{"compound": "uzonite (As4S5)", "system": "start: r²SCAN", "method": "G0W0@r2SCAN", "minimum over k of E_c(k) − E_v(k) in r2SCAN-based G0W0 [eV]": 3.23, "minimum direct gap minus fundamental gap from G0W0 on top of r2SCAN [eV]": 0.27}
{"compound": "CdBe4Te5", "space_group": "I-4m2", "method": "r2SCAN", "theoretical density [g/cm3]": 5.23, "energy relative to competing phases [meV/atom]": 36, "cohesive energy per atom [eV/atom]": 3.21}